According to DFT-PBE, Ga₂In₂P₃F₃ (space group R3, no. 146) (remark: doubtful: it includes the strain energy of another functional's geometry) has a ΔHf of -0.89 eV atom⁻¹.
According to DFT-PBEsol, MoHfO₄ (space group Cmmm, no. 65) has a ΔHf of -2.68 eV atom⁻¹.
According to DFT-PBEsol, Zn₄PdPtLi₂ (space group R3̄m, no. 166) has a ΔHf of -0.54 eV atom⁻¹.
According to SCAN, In₆IrSi₂O₈ (space group Fm3̄m, no. 225) (remark: doubtful: it includes the strain energy of another functional's geometry) has a ΔHf of -1.82 eV atom⁻¹.
At the PBE+D3(BJ) level, ReNbS₂Se₂ (space group P6̄m2, no. 187) shows a ΔHf of -0.61 eV atom⁻¹.
At the DFT-PBEsol level, NiMgO₂ (space group R3̄m, no. 166) shows a ΔHf of -1.72 eV atom⁻¹.
According to PET-OMat-S (machine-learned potential), W3NbSi8 (space group C2/m) has a ΔHf of -0.37 eV atom⁻¹.
According to DFT-PBE, NbVO₄ (space group Cmmm, no. 65) has a ΔHf of -2.48 eV atom⁻¹.